formula	system	method	remark	overall ΔE per removed atom [eV]
Ir(111) carrying one adatom	reaction Ir* + 2 HCOOH(g) → Ir(HCOO)2(g) + H2(g) at the added Ir atom (originally bonded to 3 Ir), surface unit cell of 1.59 nm²	r2SCAN+rVV10	not checked against measurements	1.95